triclinic SrW₂O₇ (P-1, #2) / r2SCAN meta-GGA / magnetic moment: 0.0 μB/atom
Li2NiFe2O5 (P-1) / r²SCAN+U / density: 4.83 g/cm³ / energy above competing phases: 20 meV/atom
trigonal NaTl₃Lu₂Mn₂Sc₂S₁₀ (P3m1, #156) / r2SCAN meta-GGA / gain of a spin spiral over the lowest collinear order: 3.5 meV per magnetic atom
rhombohedral ZnIn₂GeN₄ (R3m, #160) / r2SCAN meta-GGA / theoretical band gap: 0.0 eV
cubic Fe₃Au (Pm-3n, #223) / r2SCAN meta-GGA / formation energy: 0.1 eV/atom
tetragonal Be₃Sb₂P₄ (I-4m2, #119) / r²SCAN+rVV10 / magnetic moment: 0.0 μB/atom
monoclinic Nd₂CoMnO₆ (P2₁/c, #14), transition: Curie / r²SCAN+U fit to orders / mean-field Curie temperature by the fit to orders: 311 K / Curie-Weiss temperature by the fit to orders: 311 K / magnon bandwidth by the fit to orders: 113 meV / spin-wave stiffness by the fit to orders: 110 meV Å²
YIn3O6 (P1) / r2SCAN meta-GGA / formation energy: -2.3 eV/atom
ZrTi2O5 (C2/m) / r²SCAN+U / density: 4.44 g/cm³ / energy above competing phases: 226 meV/atom
orthorhombic BiGaTiS₅ (Pnma, #62) / r²SCAN+rVV10 / formation energy: -0.9 eV/atom
Ga2WN4 (Pna21) / r2SCAN meta-GGA / volume: 13 Å³/atom
Be7SiB2C2 (Fd-3m) / r2SCAN meta-GGA / theoretical band gap: 0.6 eV
monoclinic Mn₂Fe₈O₅(PO₄)₅ (C2/c, #15) / r²SCAN+U / magnetic moment: 0.0 μB/atom
tetragonal Rb₅ZnGeBr₃ (P4/nmm, #129) / r2SCAN meta-GGA / density: 2.97 g/cm³ / energy above competing phases: 322 meV/atom / cohesive energy: 2.25 eV/atom / states at Fermi level: 0.24 per eV per atom
CuMgMnPtSe4 (P-4m2) / r2SCAN meta-GGA / formation energy: -0.7 eV/atom
orthorhombic Mn₄Ir₃Ge (Pmmm, #47) / r2SCAN meta-GGA / volume: 14 Å³/atom
tetragonal LaCu₂Si₂ (I4/mmm, #139) / r2SCAN meta-GGA / bulk modulus: 113 GPa
monoclinic Ti₇Ge (C2/m, #12) / r2SCAN meta-GGA / formation energy: -0.2 eV/atom
tetragonal HgZn₃Se₄ (I-42m, #121), light: lamp, lifetime: 1, gap: HSE06, bands: semilocal / a photovoltaic cell's simulation (drift-diffusion, with HSE06's gap and AMSET on r²SCAN's bands) / cell efficiency under the lamp: 25.6 % / open-circuit voltage under the lamp: 0.73 V / short-circuit current per watt under the lamp: 461 mA/W / fill factor under the lamp: 76 %
hexagonal MgPo (P6₃mc, #186), type: NiAs / the RPA on a second structure type (on r²SCAN's orbitals) / relative energy of the NiAs-type form by the RPA: 16 meV per atom
tetragonal CdZn₄Te₅ (I-4m2, #119) / r2SCAN meta-GGA / density: 5.63 g/cm³ / energy above competing phases: 8 meV/atom / cohesive energy: 2.39 eV/atom
monoclinic HfZr₂C (C2/m, #12), no spin / r2SCAN meta-GGA / density: 8.17 g/cm³ / cohesive energy: 6.80 eV/atom / states at Fermi level: 0.915 per eV per atom
monoclinic Ba₃Ni₃As₄ (C2/m, #12) / r2SCAN meta-GGA / density: 5.80 g/cm³ / energy above competing phases: 41 meV/atom / cohesive energy: 4.02 eV/atom / states at Fermi level: 0.40 per eV per atom
orthorhombic Li₂NbV₄Mo₇N₁₆ (Amm2, #38) / r2SCAN meta-GGA / formation energy: -0.9 eV/atom
orthorhombic BaGa₃SbO₅ (Imma, #74) / r2SCAN meta-GGA / magnetic moment: 0.0 μB/atom
monoclinic Zn₂Sn₂As₃P (Cc, #9) / r²SCAN+rVV10 / volume: 24 Å³/atom
triclinic FeRhO₂(SO₄) (P-1, #2) / r²SCAN+U+rVV10 / volume: 11 Å³/atom
monoclinic Ta₂MoO₈ (Cm, #8), reaction: anode_Li / the RPA on a reaction (on r²SCAN's orbitals, with some energies from r²SCAN) (remark: from its rivals) / mean voltage with Li down to 0.05 V by the RPA: 1.31 V
trigonal Ni₁₂Be₅AlSi₆(12-31) (P3, #143), no spin / r2SCAN meta-GGA / surface energy: 2.2 J/m2
orthorhombic MnFe (Pnma, #62) / GGA-PBEsol / formation energy: 0.0 eV/atom
Cs4Cu5ZnHf2F24 (C2/m) / r²SCAN+U / volume: 17 Å³/atom
triclinic Y₂BiO₅ (P-1, #2) / r²SCAN+rVV10 / density: 6.75 g/cm³ / energy above competing phases: 25 meV/atom